DFT results

Task: estimate the r2SCAN meta-GGA result for a Ga atom (bonded to 4 O; 3.68 Å from the defect) at an O vacancy holding one H (charge -1; as H on metal; the missing O was bonded to 2 In and 1 Zn; nearest metals In at 1.9 Å, In at 2.0 Å, In at 2.6 Å, Ga at 3.2 Å and Ga at 3.3 Å) in InGaZnO4 quenched into the amorphous state at 270 K ps⁻¹ (remark: such values missed their lab check; a learned potential made the glass; metals trap two of the electrons, and in HSE06 such forms are almost never as stable as charge +1; includes a lasting rearrangement of the glass; the sign means little, as η is near 1).
Answer: quadrupole coupling C_Q of ⁷¹Ga 16.6 MHz and field-gradient asymmetry η 1

Task: estimate the HSE06 on r²SCAN geometries result for an O atom (bonded to 2 In and 1 Zn at 1.94 to 2.07 Å) in a-InGaZnO (In:Ga:Zn = 4:1:1) (defect-free, quenched sample 1) (remark: such values missed their lab check; a learned potential made the glass).
Answer: quadrupole coupling C_Q of ¹⁷O 1.88 MHz

Q: What does transition-state theory on HSE06-D3(BJ)//r²SCAN+rVV10 give for the reaction O-H* + HfCpCl3 → O-Hf(C5H5)Cl2* + HCl (HfCpCl3 = trichloro(cyclopentadienyl)hafnium) on methylated amorphous SiO2 (a model of SiOCH), with 2.8 Si-CH3 and 1.4 OH per nm² (1.45 nm² cell, gas at 10 Pa) (remark: r2SCAN+rVV10 missed its lab check on sticking probabilities; one patch of a glass that a learned potential made; the slab may have a lower form)?
A: The log10 of the net rate per site in s⁻¹, ignoring competing reactions (150 °C) is 3.4, the log10 of the net rate per site in s⁻¹, ignoring competing reactions (250 °C) is 2.4, the log10 of the net rate per site in s⁻¹, ignoring competing reactions (350 °C) is 1.7 and the log10 of the net rate per site in s⁻¹, ignoring competing reactions (450 °C) is 1.3.

Q: What does HSE06 hybrid DFT give for (Al, Ta) co-doped monoclinic HfO2 (P21/c) with 12.5% Al and 12.5% Ta on the cation sites (stress-free, one quasi-random Hf24Al4Ta4O64 cell) (remark: not checked against measurements)?
A: The calculated band gap (counting any defect levels) is 5.1 eV.

Q: What does rev-vdW-DF2 give for the reaction ZrCl4* → ZrCl3* + Cl* on Si-terminated ZrSi2(021) (axes c < a < b) (remark: this method missed its lab check; the barrier may be too low, as DFT didn't follow the whole path)?
A: The activation barrier from the adsorbed reactant is 0.21 eV and the energy of the transition state relative to the gas-phase reactant is -1.43 eV.

Task: estimate the B3LYP-D4/C-PCM result for the second intermediate in the aqueous cleavage of the Si-O bond of Si(OSiH3)(OH)2-OSiH3 (a cluster model of SiO2) by HF with acetic acid (3 further explicit waters, etchant at 1 mol/L, its parts already together, associative path; at this point: adduct).
Answer: Si-O distance (bond to the leaving group) 1.873 Å, Si-F distance (new bond) 1.702 Å and angle between the new bond and the bond to the leaving group 179 degrees

Q: What does CCSD(T)//ωB97X-D3(BJ) give for the gas-phase dissociation BH2(vinyl) → BH2 + C2H3 (remark: not checked against measurements)?
A: The bond dissociation energy at 0 K is 4.98 eV.

Task: estimate the r²SCAN+rVV10 result for H2S adsorbed on clean Ge(100)-(2×2), primitive cell, buckled dimers (coverage 0.78 per nm², intact) (remark: this method missed its lab check).
Answer: adsorption energy (negative if bound) -0.79 eV